DFT results

C3H6O2 in P21/c by r²SCAN+rVV10 => formation energy -0.55 eV per atom
monoclinic AuZn₂Ga in P2₁/m, no. 11 by r2SCAN => formation energy -0.10 eV per atom